Computed values

dimer-reconstructed Si(100)-(2×1) surface, each dimer atom capped by one H, after uptake of 0.8 HF nm⁻², reaction HF(g) → HF(surface, split or whole), 1.18 nm² cell; RPBE//r²SCAN+rVV10 (remark: r2SCAN+rVV10 missed its lab check on metals; a rebuilt layer, which a real surface needn't reach); ΔEr averaged over coverage from 0 to this value: -0.74 eV
hydroxylated m-HfO2(001) [7.6 bridging OH nm⁻², 3.8 OH nm⁻² → Br], reaction OH(surface) + 1/2 Br2(g) → Br(surface) + 1/2 O2(g) + 1/2 H2(g), 1.05 nm² cell; r²SCAN+rVV10 (remark: not checked against measurements); ΔEr averaged over coverage from 0 to this value: 1.95 eV
initially bare AlN(10-10) surface at HF coverage of 4.3 nm⁻², reaction HF(g) → HF(surface, split or whole), 0.93 nm² cell; HSE06//r²SCAN+rVV10 (remark: not checked against measurements); ΔEr averaged over coverage from 0 to this value: -3.58 eV; interval-averaged reaction energy (coverage from 3.2/nm² to the current coverage): -3.68 eV
Cu(111) surface carrying 18.2 adsorbed bromine atoms per nm², with no termination before adsorption, reaction HBr(g) → Br(surface) + 1/2 H2(g), 0.66 nm² cell; rev-vdW-DF2//r²SCAN+rVV10 (remark: r2SCAN+rVV10 missed its lab check; a rebuilt layer, which a real surface needn't reach); ΔEr averaged over coverage from 0 to this value: -0.51 eV
Al(111) surface carrying 10.9 adsorbed sulfur atoms per nm², with no termination before adsorption, reaction S(g) → S(surface), 0.83 nm² cell; rev-vdW-DF2//r²SCAN+rVV10 (remark: r2SCAN+rVV10 missed its lab check; a rebuilt layer, which a real surface needn't reach); ΔEr averaged over coverage from 0 to this value: -5.01 eV
rearranged model of F-containing a-SiO2 with HF adsorbed at an areal density of 0.7 nm⁻², reaction HF(g) → HF(surface, split or whole), 1.45 nm² cell; rev-vdW-DF2//r²SCAN+rVV10 (remark: not checked against measurements; a rebuilt layer, which a real surface needn't reach; one patch of a glass that a learned potential made); ΔEr averaged over coverage from 0 to this value: -0.97 eV
HBr/Ge(100) at a coverage of 3.1 HBr per nm², starting from the clean p(2×2) buckled-dimer surface, reaction HBr(g) → HBr(surface, split or whole), 1.28 nm² cell; RPBE//r²SCAN+rVV10 (remark: r2SCAN+rVV10 missed its lab check on metals); ΔEr averaged over coverage from 0 to this value: -1.45 eV; interval-averaged reaction energy (coverage from 1.6/nm² to the current coverage): -1.46 eV
initially bare Ir(111), after adsorbing 5.2 F per nm², reaction 1/2 F2(g) → F(surface), 0.76 nm² cell; r²SCAN+rVV10 (remark: this method missed its lab check); ΔEr averaged over coverage from 0 to this value: -2.64 eV; interval-averaged reaction energy (coverage from 3.9/nm² to the current coverage): -2.61 eV
initially bare β-Si3N4(10-10) after 0.8 substitutions per nm², each of 3 O for 2 N, reaction 2 N(surface) + 3/2 O2(g) → 3 O(surface) + N2(g), 1.32 nm² cell; rev-vdW-DF2//r²SCAN+rVV10 (remark: not checked against measurements; a rebuilt layer, which a real surface needn't reach); ΔEr averaged over coverage from 0 to this value: -12.36 eV
NiAl(110) slab, initially bare, with N surface coverage of 17.3 atoms per square nanometre, reaction 1/2 N2(g) → N(surface), 0.92 nm² cell; rev-vdW-DF2//r²SCAN+rVV10 (remark: r2SCAN+rVV10 missed its lab check; a rebuilt layer, which a real surface needn't reach); ΔEr averaged over coverage from 0 to this value: -0.47 eV; interval-averaged reaction energy (coverage from 13.0/nm² to the current coverage): -0.16 eV
reconstructed fluorinated rutile TiO2(110) surface with terminal and bridging F, after adsorption of 1.7 HF/nm², reaction HF(g) → HF(surface, split or whole), 1.15 nm² cell; HSE06//r²SCAN+rVV10 (remark: not checked against measurements; a rebuilt layer, which a real surface needn't reach; sensitive to the slab's thickness); ΔEr averaged over coverage from 0 to this value: -0.70 eV; interval-averaged reaction energy (coverage from 0.9/nm² to the current coverage): -0.72 eV
rearranged form of amorphous Al2O3 with OH, after replacing 0.9 OH per nm² by Cl, reaction OH(surface) + 1/2 Cl2(g) → Cl(surface) + 1/2 O2(g) + 1/2 H2(g), 1.11 nm² cell; r²SCAN+rVV10 (remark: not checked against measurements; one patch of a glass that a learned potential made); ΔEr averaged over coverage from 0 to this value: 1.14 eV
Ru(0001) surface carrying 5.3 adsorbed fluorine atoms per nm², with no termination before adsorption, reaction HF(g) → F(surface) + 1/2 H2(g), 0.76 nm² cell; r²SCAN+rVV10 (remark: this method missed its lab check); ΔEr averaged over coverage from 0 to this value: -0.52 eV
initially bare MgO(100) surface at HBr coverage of 8.5 nm⁻², reaction HBr(g) → HBr(surface, split or whole), 1.41 nm² cell; (RPA+rSE)@PBEsol//r²SCAN+rVV10 (remark: not checked against measurements; a rebuilt layer, which a real surface needn't reach); ΔEr averaged over coverage from 0 to this value: -1.16 eV
bixbyite-type In2O3(111) with 0.6 HCl per nm² adsorbed on the clean surface, reaction HCl(g) → HCl(surface, split or whole), 1.78 nm² cell; RPBE//r²SCAN+rVV10 (remark: not checked against measurements); ΔEr averaged over coverage from 0 to this value: -1.89 eV
initially bare InP(110) surface at HF coverage of 0.7 nm⁻², reaction HF(g) → HF(surface, split or whole), 1.47 nm² cell; RPBE//r²SCAN+rVV10 (remark: r2SCAN+rVV10 missed its lab check on metals); ΔEr averaged over coverage from 0 to this value: -0.58 eV